Simulation summary

We ran r²SCAN+rVV10 with HSE06 band edges on Cmcm TiSi2(021) on Pnma LaCrO3(001) (remark: this method failed a lab check: a barrier's change between two metals on one substrate) and found that its electron barrier is 1.87 eV and its hole barrier is 2.54 eV.

When B in place of Si at the interface of ScSi(010) on Si(001) (1.69×10¹⁴ per cm²) is calculated with r2SCAN (remark: another sort of site lies lower; a nearly equal site gives another shift; the Fermi level reaches a band edge; a lone dopant may differ; an idealized interface; this method failed its lab check), the electron barrier is 0.06 eV and the hole barrier is 0.72 eV.

We ran r²SCAN+rVV10 with HSE06 band edges on tetragonal HfO$_2$ (001) covered by orthorhombic NbB (010) (remark: this method failed a lab check: a barrier's change between two metals on one substrate) and found that its electron barrier is 1.78 eV and its hole barrier is 4.52 eV.

We ran r²SCAN+rVV10 with HSE06 band edges on tetragonal CdZnTe$_2$ (001) [zincblende (100)] covered by tetragonal MoSi$_2$ (001) (remark: this method failed a lab check: a barrier's change between two metals on one substrate) and found that its electron barrier is 0.78 eV and its hole barrier is 0.75 eV.

We ran r²SCAN with HSE06 band edges on TiPt3 on ZnTe(001) (remark: this method failed its lab check) and found that its electron barrier is 1.78 eV and its hole barrier is 0.18 eV.

When CoP on AlGaN2(10-10) is calculated with r²SCAN with HSE06 band edges (remark: this method failed its lab check), the electron barrier is 1.07 eV and the hole barrier is 3.12 eV.

When Ge (111) contacted by ScIr is calculated with r²SCAN with HSE06 band edges (remark: this method failed its lab check), the electron barrier is 0.27 eV and the hole barrier is 0.39 eV.

When the Rh (111)/fluorite-structured SrF$_2$ (111) interface is calculated with r²SCAN+rVV10 with HSE06 band edges, the electron barrier is 3.84 eV.